Computed values

Task: estimate the PBEsol on HSE06 geometries result for Si on As's site next to a vacancy of Ga in zinc-blende GaAs (F-43m) (charge -1, spin 1/2, about Cs symmetry, nucleus: As with 4 Ga at 2.45 to 2.47 Å, 3.99 Å from the atom with the most spin, mean of 2 alike) (remark: this charge is never the stable one; not a gapped ground state in this method).
Answer: eQV_zz/h at the ⁷⁵As nucleus 6.94 MHz and net spin within the atom's Voronoi cell 0.028 electrons

Task: estimate the ωB97M-V/C-PCM//B3LYP-D4 result for the aqueous cleavage of the Si-O bond of SiF-O at a corner of the prism Si6O9, on the edge between its two triangles, whose other corners bear H (a cluster model of SiO2) by HF2⁻ (3 further explicit waters, etchant at 1 mol/L, associative path) (remark: this method missed its lab check).
Answer: Gibbs energy of activation at 25 °C taken as the largest increase from the reactants or any preceding minimum 41.4 kJ mol⁻¹ and per-bond log10 TST rate (rate in s⁻¹) for 1 M etchant at T = 25 °C 5.5

Q: What does RPBE give for Ge diffusion along the Σ5(310)[001] STGB in fcc Rh (remark: the same calculation in r2SCAN missed its lab check)?
A: The relative energy of substitutional Ge, referenced to the most stable Ge state there is 0.00 eV, the E(Ge_Rh + V_Rh pair) − E(most stable Ge state there) is 1.04 eV and the excess energy of interstitial or interstitialcy Ge over the most favorable Ge state there is 0.41 eV.

Q: What does r²SCAN on HSE06 geometries give for substitutional phosphorus on the silicon site (P_Si) in zircon-type ZrSiO4 (charge 0, spin 1/2, about Cs symmetry, nucleus: O with 1 P at 1.52 Å and 2 Zr at 2.28 to 2.31 Å, 2.28 Å from the atom with the most spin) (remark: this charge is never the stable one; in a test radical the isotropic part was over 25% off the all-electron value)?
A: The isotropic ¹⁷O HFCC is 3.06 MHz and the axial component of the ¹⁷O hyperfine tensor, (A∥ − A_iso)/2 is -0.12 MHz.

Task: estimate the HSE06 result for substitutional manganese on the aluminum site (Mn_Al) in YAl3N4 (Cm, no. 8) (an ordered alloy, on the 2a site with 4 N neighbours at a mean 1.95 Å).
Answer: nearest-neighbour Mn–N distance, charge state +3 1.72 angstrom, off-center displacement of Mn (charge state +3) 0.21 angstrom, nearest-neighbour Mn–N distance, charge state +1 1.78 angstrom, off-center displacement of Mn (charge state +1) 0.06 angstrom, nearest-neighbour Mn–N distance, charge state 0 1.86 angstrom and off-center displacement of Mn (charge state 0) 0.08 angstrom

Q: What does r²SCAN+rVV10 with HSE06 band edges give for Pt on Bi's site in rhombohedral Bi2Te3 (R-3m) (remark: this method missed its lab check)?
A: The max. stable charge state q is 1 e and the minimum stable charge state is -1 e.

Q: What does DD-r²SCAN give for the sulfur-calcium pair (S_O–Ca_Hf) in baddeleyite-type HfO2 (in its lowest form at each charge) (remark: not checked against measurements)?
A: The defect relaxation volume in charge state -2 at E_F = E_VBM is 11.8 Å^3, the relaxation volume for q = -2, E_F at the CBM is 9.3 Å^3, the ∂E^f/∂ε_biax, (001) plane, tensile ε > 0, q = -2, E_F = VBM is -489 meV/% and the formation energy change per unit tensile strain under [100] uniaxial stress, q = -2, E_F at the valence band maximum is -134 meV/%.

Task: estimate the transition-state theory on PBEsol result for a single Fe adatom at a B step (with a triangular microfacet) of Hf(0001) (remark: the same calculation in r2SCAN+rVV10 missed its lab check on barriers; the adatom is metastable, as it's lower once it enters or rearranges the surface; a lower route may have been missed; functionals disagree on its spin).
Answer: single-path rate of adatom descent at the step via the hopping mechanism at 25 °C 1.7e-13 s⁻¹, single-path rate of adatom descent at the step via the hopping mechanism at 100 °C 2.1e-08 s⁻¹, single-path rate of adatom descent at the step via the hopping mechanism at 250 °C 0.013 s⁻¹ and single-path rate of adatom descent at the step via the hopping mechanism at 400 °C 22 s⁻¹

Task: estimate the rev-vdW-DF2//r²SCAN+rVV10 result for the reaction O-H* + Ti(NMe2)4 → O-Ti(NMe2)3* + HNMe2 (first ligand exchange) on AlN(10-10), outermost Al atoms each bonded to one OH, outermost N atoms each bonded to one H (0.93 nm² cell) (remark: not checked against measurements; other bonds change too).
Answer: net reaction energy including product desorption, from separated reactants to separated products -1.24 eV, ΔE_rxn from the separated reactants to the adsorbed products, prior to desorption -1.22 eV and desorption energy of the gas-phase product -0.02 eV

Q: What does r²SCAN molecular dynamics give for one impact of a neutral 75 eV Ar atom on fluorine-terminated silicon (100) in the 2×1 reconstruction (one F at each end of every dimer) (incident along the normal, aimed at a point 0.1 Å from the highest atom, which is F, on a line that passes 0.11 Å from F 1.5 Å above the top and 0.60 Å from Si at the top, slab at 0 K, depths below the host's highest atom, negative above it) (remark: the slab is thin for this impact; one trajectory, not a mean)?
A: The projectile depth in the 29.7 fs snapshot is -1.57 angstrom, the projectile depth in the 46.6 fs snapshot is -1.10 angstrom, the projectile depth in the 103.6 fs snapshot is -0.33 angstrom, the projectile depth in the 214.6 fs snapshot is -1.03 angstrom, the projectile depth in the 337.6 fs snapshot is -2.34 angstrom and the projectile depth in the 409.6 fs snapshot is -3.10 angstrom.

Q: What does rev-vdW-DF2 give for Si2Cl6* dissociation to SiCl2SiCl3* and Cl* on the Co/Si-terminated CoSi(100) surface at a preadsorbed CO coverage of 3.4 nm⁻² (1.17 nm² cell) (remark: this method missed its lab check on clean surfaces' barriers)?
A: The forward barrier E_a,fwd, referenced to the adsorbed reactant is 0.08 eV and the change in transition-state energy from the clean surface, with both energies relative to the gas is 0.55 eV.

Task: estimate the HSE06 result for In_Hf near the a-HfO2/a-In3GaZn2O8 interface (1.2 Å into the amorphous HfO2 from interface 1, at a site bonded to 6 O) (remark: one site in one model; shallow levels aren't counted).
Answer: stable charge state q for any E_F in the a-In3GaZn2O8 gap -1 e